DFT results

Compound & Space group & System & Theory & Remark & Result & measured \\
\hline
Al1 As1 Ga1 N1 & P222$_1$ & - & PBE & - & density of states within about 0.4 eV of the Fermi level 0.126 states/eV per atom; energy relative to the Pmm2 order -0.193 meV/atom & - \\
Cr1 N3 Nb1 Ti1 & P-3m1 & P-3m1 order with 0% unlike pairs & TPSS & - & density of states within about 0.4 eV of the Fermi level 0.424 states/eV per atom; spin polarisation near the Fermi level -4.35 %; largest spin moment on one atom 2.246 μB & - \\
LiV2O4 & Fd-3m & - & WC & - & density of states within about 0.4 eV of the Fermi level 0.625 states/eV per atom; spin polarisation near the Fermi level 61.15 %; largest spin moment on one atom 1.030 μB & - \\
Nb1 Se8 W3 & Pmm2 & - & GFN1-xTB (tight binding) & - & density of states within about 0.4 eV of the Fermi level 0.357 states/eV per atom & - \\
Mn1 Nb1 S4 & Amm2 & - & PBE & - & density of states within about 0.4 eV of the Fermi level 0.437 states/eV per atom; largest spin moment on one atom 2.783 μB & - \\
ZrTa2C3 & C2/c & - & r2SCAN & - & density of states within about 0.4 eV of the Fermi level 0.273 states/eV per atom & - \\
Nb1 Sn2 & Fddd & - & WC & - & density of states within about 0.4 eV of the Fermi level 0.514 states/eV per atom & - \\
Ba3 Mg2 Sb10 Zr3 & Amm2 & - & MS2 & - & density of states within about 0.4 eV of the Fermi level 0.541 states/eV per atom & - \\
NbRu4MoC6 & P-6m2 & +4.5% uniaxial strain along [0001], other dimensions held & PBEsol & - & density of states within about 0.4 eV of the Fermi level 0.554 states/eV per atom; energy relative to the unstrained cell 45.13 meV/atom; uniaxial stress, positive in tension 31.06 GPa & - \\
Hf1 N4 Ti1 Zr2 & Cmmm & - & r2SCAN & - & density of states within about 0.4 eV of the Fermi level 0.365 states/eV per atom & - \\
Mo1 Se9 W2 & Cmmm & - & PBE & - & density of states within about 0.4 eV of the Fermi level 0.773 states/eV per atom & - \\
As1 Cr2 & P4/nmm & +1% biaxial strain in the (001) plane & r2SCAN & doubtful & density of states within about 0.4 eV of the Fermi level 0.843 states/eV per atom; largest spin moment on one atom 2.458 μB & unstrained As1 Cr2 (P4/nmm): ordered moment 1.2 μB (for Cr, 77 K, Cr II site) \\
InAgO & P-42m & - & PBEsol & - & density of states within about 0.4 eV of the Fermi level 0.218 states/eV per atom & - \\
HfV4C3 & P63/mmc & +1% uniaxial strain along [0001] & r2SCAN & - & density of states within about 0.4 eV of the Fermi level 0.669 states/eV per atom; energy relative to the unstrained cell 1.136 meV/atom; uniaxial stress, positive in tension 3.374 GPa & - \\
Al1 B2 N3 & P-6m2 & - & PBE+D3(BJ) & - & density of states within about 0.4 eV of the Fermi level 0.092 states/eV per atom & - \\
Nb2MoN3 & P-6m2 & - & LDA & - & density of states within about 0.4 eV of the Fermi level 0.373 states/eV per atom & - \\
ZrMoSi4 & P2 & +1.6% uniaxial strain along [001], other dimensions held & PBE & - & density of states within about 0.4 eV of the Fermi level 0.318 states/eV per atom; energy relative to the unstrained cell 3.182 meV/atom; uniaxial stress, positive in tension 4.191 GPa & - \\
Co1 Ni2 Pt1 Si8 & Cm & - & PBE & - & density of states within about 0.4 eV of the Fermi level 0.201 states/eV per atom & - \\
Co12 Ta1 Ti3 & R-3m & - & PBEsol & - & density of states within about 0.4 eV of the Fermi level 1.198 states/eV per atom & - \\
Au1 Cu1 In8 Mn2 & P422 & - & PW91 & - & density of states within about 0.4 eV of the Fermi level 0.511 states/eV per atom; spin polarisation near the Fermi level 1.72 %; largest spin moment on one atom 3.676 μB & - \\
Co2 Ni1 Si2 V1 & P2$_1$/m & - & PBE & - & density of states within about 0.4 eV of the Fermi level 0.867 states/eV per atom & - \\
Ag6 Au5 Sb3 & P3m1 & - & PBE+D3(BJ) & doubtful & density of states within about 0.4 eV of the Fermi level 0.331 states/eV per atom & - \\
Nb1 S8 V2 W1 & Imm2 & - & PBEsol & - & density of states within about 0.4 eV of the Fermi level 0.621 states/eV per atom & - \\
Pb7 Zr10 & P-31m & - & PBEsol & - & density of states within about 0.4 eV of the Fermi level 0.680 states/eV per atom & - \\